formula	symmetry	system	method	remark	relaxed ΔW_sep per Ga atom (bulk-to-surface E_seg, negative if embrittling) [eV]	relative change in relaxed cleavage energy compared with the pristine crystal [%]	relaxed work of separation W_sep (both surfaces combined) [J/m2]
Si	Fd-3m	(111) cleavage through a layer of substitutional Ga on Si sites, 1.95 Ga atoms/nm² (1 per 4 primitive surface cells), charge-neutral supercell, cleaved between atomic layers 2.36 Å apart	HSE06 on r2SCAN geometries	not checked against measurements; may depend on the slab's thickness; less certain, as the guest may lift the face's reconstruction	-1.08	-11.0	2.72